Q: What does DFT-r2SCAN give for cubic CsPaO3 (space group Pm-3m, cubic)?
A: The magnetization M is 0.00 Bohr magnetons per atom.

Task: estimate the DFT-r2SCAN result for the (210) surface of antiperovskite Sc3InB (space group Pm-3m).
Answer: specific surface energy 1.56 J m-2

Task: estimate the DFT-r2SCAN result for rhombohedral Pd3S8 (space group R-3, rhombohedral).
Answer: cell volume per atom 18.3 Å³ per atom

Task: estimate the DFT-HSE06 result for orthorhombic LiAl2Ti2NbO10 (space group Amm2, orthorhombic).
Answer: calculated band gap Eg 4.45 eV